DFT results

| Crystal | Symmetry | Method | Excess of the least direct gap over the band gap by HSE06 with spin-orbit coupling [eV] | Narrowing of HSE06's band gap by spin-orbit coupling [eV] |
|---|---|---|---|---|
| Tl₂Pd₃S₄ | Fmmm | HSE06 with spin-orbit coupling | 0.30 | 0.07 |
| As4Te5Se | Cm | HSE06 with spin-orbit coupling | 0.00 | 0.14 |
| Tl₂CdGeS₄ | I4̄2m | HSE06 with spin-orbit coupling | 0.00 | 0.22 |
| GaAl₄Sb₅ | R3m | HSE06 with spin-orbit coupling | 0.00 | 0.23 |
| KBiS2 | R-3m | HSE06 with spin-orbit coupling | 0.31 | 0.59 |
| SiTeS | I2₁2₁2₁ | HSE06 with spin-orbit coupling | 0.01 | -0.02 |
| SbB₃O₆ | C2 | HSE06 with spin-orbit coupling | 0.53 | 0.03 |
| CdAl₂O₄ | R3̄ | HSE06 with spin-orbit coupling | 0.05 | 0.00 |
| Be₄Te₃Se | P4̄m2 | HSE06 with spin-orbit coupling | 0.00 | 0.30 |
| hexagonal GeSb₄Te₇ | P3̄m1 | HSE06 with spin-orbit coupling | 0.00 | 0.42 |
| NaTlS₃ | Cmc2₁ | HSE06 with spin-orbit coupling | 0.07 | 0.04 |
| Bi₂Se₃ | C2/m | HSE06 with spin-orbit coupling | 0.04 | 0.28 |
| Bi₂GeO₅ | Cmc2₁ | HSE06 with spin-orbit coupling | 0.16 | 0.28 |
| Ag₃AsSe₃ | R3c | HSE06 with spin-orbit coupling | 0.42 | 0.00 |
| chalcopyrite AgInSe₂ | - | HSE06 with spin-orbit coupling | 0.00 | 0.07 |
| Bi₃AsTe₆ | R3m | HSE06 with spin-orbit coupling | 0.08 | 0.58 |